PBEsol run on wurtzite HgSe (space group P6_3mc), (10-10) surface, 11.3 Å film finished: surface energy = 0.17 J/m²
PBE run on Ga3AsBi2 (space group Imm2), (010) surface, 13.0 Å film (remark: doubtful: it includes the strain energy of another functional's geometry) finished: surface energy = 0.29 J/m²
SevenNet-0+D3(BJ) (machine-learned potential) run on ZrGeO4 (space group Cmmm), (010) surface, 16.9 Å film finished: surface energy = 1.31 J/m²
rev-vdW-DF2 run on ordered AlP0.75As0.25 (space group Cm), (010) surface, 3.9 Å film (remark: doubtful: it includes the strain energy of another functional's geometry) finished: surface energy = 0.85 J/m²
SevenNet-0+D3(BJ) (machine-learned potential) run on ZnSiN2 (space group R-3m), (11-20) surface, 7.1 Å film finished: surface energy = 2.38 J/m²
AM05 run on KFe2As2 (space group I4/mmm), (101) surface, 7.1 Å film (remark: doubtful: it includes the strain energy of another functional's geometry) finished: surface energy = 1.03 J/m²
PBE run on B2 TiRu (space group Pm-3m), (110) surface, 8.7 Å film finished: surface energy = 2.52 J/m²
r²SCAN run on rock-salt AlN, (001) surface, 6.1 Å film finished: surface energy = 1.56 J/m²
PBE run on CoAuSi2 (space group Pmn2_1), (010) surface, 5.5 Å film finished: surface energy = 1.25 J/m²
SevenNet-l3i5 (machine-learned potential) run on ReFe3 (space group P6_3/mmc), (0001) surface, 10.0 Å film finished: surface energy = 2.54 J/m²
PW91 run on ordered In0.5Ga0.5Te (space group R-3m), (11-20) surface, 4.2 Å film finished: surface energy = 0.13 J/m²
PBE run on AuCuBi (space group P4/nmm), (100) surface, 10.5 Å film (remark: doubtful: it includes the strain energy of another functional's geometry) finished: surface energy = 0.56 J/m²